Relaxed structures from a DFT study of the aqueous cleavage of the Si-N bond of Si(NH2)2F-NHSiH3 (a cluster model of silicon nitride) by OH⁻ with N(CH3)4⁺; 3 further explicit waters, its parts already together

They can include metastable forms and fragments. Learned potentials proposed many of the starting structures.

An intermediate (4 C, 1 F, 27 H, 4 N, 4 O and 2 Si atoms, singlet), relaxed in B3LYP-D4 in a continuum of water:
42
pbc="F F F"
N -1.853 -2.955 -1.944
Si -1.253 -1.692 -0.921
N 0.479 -2.703 -0.812
F -2.787 -0.888 -0.967
N -1.377 -1.791 0.82
Si -2.725 -1.296 1.766
O -0.489 -0.366 -1.575
C -1.171 2.538 0.529
N 0.168 2.487 1.203
C 1.251 2.532 0.166
C 0.282 1.215 1.989
C 0.31 3.66 2.124
O 1.854 -2.512 -3.54
O 2.086 -0.361 -2.128
O 2.705 -0.923 0.315
H -1.253 -3.618 -2.425
H -0.618 -2.217 1.347
H 0.35 -3.631 -0.4
H 1.19 -2.215 -0.249
H 0.498 -0.37 -1.773
H -3.022 0.158 1.704
H -2.402 -1.612 3.186
H -3.989 -2.011 1.437
H -2.739 -2.838 -2.426
H -1.258 1.671 -0.133
H -1.235 3.471 -0.044
H -1.949 2.508 1.301
H 1.137 1.666 -0.494
H 1.149 3.465 -0.401
H 2.221 2.497 0.676
H -0.498 1.214 2.76
H 0.14 0.369 1.308
H 1.276 1.18 2.45
H 1.291 3.605 2.61
H 0.228 4.58 1.532
H -0.49 3.614 2.872
H 1.139 -2.366 -4.175
H 1.978 -1.616 -3.067
H 2.396 0.464 -2.525
H 0.903 -2.841 -1.741
H 2.541 -0.647 -0.654
H 3.532 -1.426 0.298
